With r2SCAN, we obtain for Mg₄Cu (P4/nbm) (along: 0 0 1) a theoretical tensile strength along c of 5.84 GPa and a tensile strain at maximum stress of 22 %. With r2SCAN, we obtain for Fe₅B₃ (I4/mcm) a bulk modulus of 228 GPa. With r2SCAN+rVV10, we obtain for Mg₂GeSiN₄ (Pc) a volume per atom of 11.1 Å^3/atom. With r2SCAN, we obtain for HfTiAs (Pnma) a volume per atom of 17.3 Å^3/atom.